Q: What does HSE06 hybrid DFT give for Ba on Ti's site in anatase TiO2 in I41/amd?
A: The shortest Ba–O separation, defect charge 0 is 2.35 Å, the displacement of Ba from the lattice site in charge state 0 is 0.98 Å, the shortest Ba–O separation, defect charge -2 is 2.31 Å and the displacement of Ba from the lattice site in charge state -2 is 0.58 Å.

Task: estimate the HSE06 hybrid DFT result for a barium atom occupying a hafnium lattice site in monoclinic hafnium oxide in P2₁/c (remark: this charge state isn't settled).
Answer: shortest Ba–O separation, defect charge -1 2.35 Å, displacement of Ba from the lattice site in charge state -1 0.42 Å, shortest Ba–O separation, defect charge -2 2.32 Å and displacement of Ba from the lattice site in charge state -2 0.23 Å

Task: estimate the DD-RSH-CAM result for a barium atom occupying a gallium lattice site in monoclinic gallium oxide (4i site, CN = 4 (O), mean d = 1.85 Å) (remark: this charge state isn't settled).
Answer: shortest Ba–O separation, defect charge +3 2.47 Å and displacement of Ba from the lattice site in charge state +3 1.17 Å